DFT results

Si dangling bond (backed by three O) with added F near the interface of nitrided SiO2 on Si(110), 6.1 Å deep in a-SiO2, measured from interface 1 | DFT (r2SCAN) (remark: one site in one model; the site was built around H, so may be tight; a lower structure may be missing; not checked against measurements) | binding energy (positive if bound) relative to interstitial F 5.9 Å into the amorphous SiO2 (Fermi level at the VBM of Si) 3.74 eV | binding energy (positive if bound) relative to interstitial F 5.9 Å into the amorphous SiO2 (Fermi level at mid-gap of Si) 3.44 eV | binding energy (positive if bound) relative to interstitial F 5.9 Å into the amorphous SiO2 (Fermi level at the CBM of Si) 3.06 eV